{"compound": "tetragonal MgSc3Au2", "space_group": "P4/mmm, tetragonal", "system": "(110) face, film thickness 9.7 Å", "method": "r2SCAN+SOC", "E_vac − EF [eV]": 3.83}